- near-interface V_O, a-Al2O3 on bixbyite In2O3(001), 0.0 Å into the amorphous Al2O3 from interface 2, total charge 0, reaction: the O vacancy + H2 → 2 H on its cations: RPBE + transition-state theory with a kT/h prefactor (remark: one path at one site in one model; not checked against measurements) log10 of the zero-point-energy-corrected forward reaction frequency in Hz (s⁻¹) at 125 °C 10.3, log10 of the zero-point-energy-corrected forward reaction frequency in Hz (s⁻¹) at 400 °C 11.6, zero-point-corrected log10 of the reverse reaction rate in s⁻¹ at 125 °C 5.5, zero-point-corrected log10 of the reverse reaction rate in s⁻¹ at 400 °C 8.8
- amorphous indium gallium zinc oxide with an atomic ratio of In:Ga:Zn = 1:3:2, Zn atom (neighbours O at 1.94, 1.94, 1.98 and 2.07 Å; nearest metal Ga at 2.97 Å; 2.38 Å from the defect) at interstitial H (charge +1; as a hydroxyl; nearest metals Zn at 2.4 Å, Zn at 2.5 Å, In at 2.6 Å, Zn at 2.7 Å and Zn at 3.0 Å): LAK on r2SCAN geometries (remark: such values missed their lab check; a learned potential made the glass) C_Q (e²qQ/h) of ⁶⁷Zn -18.6 MHz, asymmetry parameter of the nuclear quadrupole interaction 0.77